{"compound": "distorted form of the adsorbate-free c-TaN(100) surface", "system": "surface Ta atom (bonded to 5 N, and to S of the adsorbate; 0.5 Å below the adsorbate-free surface's top heavy atom) beside reacted SOCl2 (split into OS (on Ta) and 2 × Cl (on Ta)), coverage = 0.65/nm2", "method": "r2SCAN ΔSCF on r2SCAN+rVV10 geometries", "remark": "its lab check passed, but had no case like this; the thin slab distorts; the surface is metastable, as it has a lower form; the slab is probably too thin, so it may be 0.4 eV off; other products may be lower", "Ta 4f7/2 binding energy shift relative to the substrate peak [eV]": -0.31, "initial-state term of ΔEB(Ta 4f7/2) relative to the substrate line [eV]": -0.42, "final-state relaxation term in BE(Ta 4f7/2) − BE(substrate Ta 4f7/2) [eV]": 0.11}
{"compound": "Ge(100)-(2×1), with one H on each dimer atom", "system": "Ta atom (in C8H24N4Ta; bonded to 4 N, and to Ge of the surface) of the adsorbed product of the step Ge-H* + Ta(NMe2)5 → Ge-Ta(NMe2)4* + HNMe2, coverage 0.78 per nm²", "method": "r2SCAN ΔSCF on r2SCAN+rVV10 geometries", "remark": "not checked against measurements; the product may have lower forms; less sure, as electrons probably drifted into a level that the hole pulls down; less sure for a transition metal in a compound", "ΔBE of Ta 4f7/2 vs. 5-fold N-coordinated Ta in gas-phase Ta(N(CH3)2)5 [eV]": 0.41, "final-state (screening) part of the Ta 4f7/2 shift (relative to Ta bonded to 5 N in gaseous Ta(NMe2)5) [eV]": -1.27}